Simulation summary

We ran DFT-r2SCAN on LaNi4Ga (space group Cmmm) and found that its Ga quadrupolar coupling magnitude is 24.4 MHz and its highest ν_NQR(Ga) is 13.7 MHz. When the chromium vanadium oxide CrV3O9 (space group C2/c) is calculated with r2SCAN+U, the Néel point is 6.5 K, the T_ord (mean field) is 9.0 K, the TCW is -11 K, the magnon energy bandwidth is 1.9 meV, the spin-wave velocity vsw (maximum) is 1.0 km/s and the smallest spin wave velocity is 0.60 km/s. We ran DFT-r2SCAN on the Ca-Ir-Ga compound CaIr2Ga2 (space group P4/nmm) and found that its calcium 3d density of states at the Fermi energy per eV per calcium atom is 0.14, its iridium 5d density of states at the Fermi energy per eV per iridium atom is 0.34, its gallium 4s density of states at the Fermi energy per eV per gallium atom is 0.049 and its gallium 4p density of states at the Fermi energy per eV per gallium atom is 0.25. When the Ti-Co-Cu compound TiCo4Cu (space group F-43m) is calculated with DFT-r2SCAN, the μ_0M_s is 0.90 T and the Fermi-level spin polarization is -54 %. We ran DFT-r2SCAN on the Na-Cd-Tl compound Na4CdTl3 (space group P-4m2) and found that its cadmium 4d density of states at the Fermi energy per eV per cadmium atom is 0.006, its thallium 6s density of states at the Fermi energy per eV per thallium atom is 0.023 and its thallium 6p density of states at the Fermi energy per eV per thallium atom is 0.52. We ran DFT-r2SCAN on the zirconium nickel arsenide Zr2NiAs (space group P2_1/m) (remark: metallic, and in good metals electrons carry most of the heat) and found that its κel at 300 K from the Wiedemann–Franz relation is 15 W/mK, its bulk-to-shear modulus ratio is 1.84, its longitudinal elastic wave velocity (vl) is 5.92 km/s, its transverse speed of sound is 3.32 km/s, its Debye sound velocity vD is 3.69 km/s, its T_Debye is 423 K and its glass limit of κ_lat is 1.0 W/mK. When the Sc-Zr-In compound Sc2Zr3In3 (space group Pmmm) is calculated with DFT-r2SCAN, the net magnetization is 0.00 μB per atom. When the scandium titanium molybdenum carbide ScTiMo2C3 (space group Cm) is calculated with DFT-r2SCAN (remark: metallic, and in good metals electrons carry most of the heat), the bulk-to-shear modulus ratio is 1.70, the longitudinal elastic wave velocity (vl) is 7.47 km/s, the transverse speed of sound is 4.29 km/s, the Debye sound velocity vD is 4.76 km/s, the T_Debye is 616 K and the glass limit of κ_lat is 1.7 W/mK. When the francium titanium chloride FrTi2Cl7 (space group P2_1/m) is calculated with r2SCAN+U+rVV10 shifted to the HSE06 gap, the direct absorption onset at α = 1 μm⁻¹ is 2.82 eV, the calculated offset of the absorption onset above the band gap is 0.00 eV, the direct absorption onset at α = 10 μm⁻¹ is 4.60 eV, the direct contribution to the absorption coefficient at 589 nm is 0.00 per μm and the ideal solar cell efficiency for a 0.5 μm thick absorber with direct absorption only is 3.2 %. When Ca3Ag3Ga (space group C2/m) is calculated with DFT-r2SCAN, the average QTAIM charge of Ca is 1.37 e, the average QTAIM charge of Ag is -1.21 e and the average QTAIM charge of Ga is -0.47 e. When ordered Mg0.75Cd0.25Se (space group P-43m) is calculated with r2SCAN+rVV10, the n(Cd 4d) per atom summed over filled states is 10, the band center ε_4d − E_VBM of occupied Cd states is -7.30 eV, the n(Se 4p) per atom summed over filled states is 5.4 and the band center ε_4p − E_VBM of occupied Se states is -1.49 eV. When GeI2O6F2 (space group P21) is calculated with r2SCAN+rVV10, the ΔHf is -1.07 eV atom⁻¹. We ran r2SCAN+rVV10 on K3Ag3HgBr8 (space group R-3m) and found that its distance between the nearest mercury and bromine atoms is 2.85 Å, its distance between the nearest silver and bromine atoms is 2.89 Å and its distance between the nearest potassium and bromine atoms is 3.20 Å. We ran DFT-r2SCAN on CsP3O8 (space group P-3) and found that its average QTAIM charge of Cs is 0.92 e, its average QTAIM charge of P is 3.89 e and its average QTAIM charge of O is -1.57 e. When AmP7 (space group P21/c) is calculated with DFT-r2SCAN, the volume per atom is 20.2 Å³/atom. When the Sr-Pt-Ag compound Sr2Pt2Ag (space group Immm) is calculated with DFT-r2SCAN, the strontium 4d density of states at the Fermi energy per eV per strontium atom is 0.25, the platinum 5d density of states at the Fermi energy per eV per platinum atom is 0.20 and the silver 4d density of states at the Fermi energy per eV per silver atom is 0.053.